First-principles data

Compound, Symmetry, Functional, Remark, ΔE_f [eV per atom]
Zr2FeIn3, P63/mmc, DFT (r2SCAN), not the ground state; doubtful, -0.17
Ag2 Au1, "Immm, orthorhombic", optB88-vdW, -, -0.05
Ca1 Ge3 Te4, "Pm, monoclinic", hybrid DFT (HSE06), -, -0.46
Cd1 Po1, "F-43m, cubic", r2SCAN+SOC, -, -0.27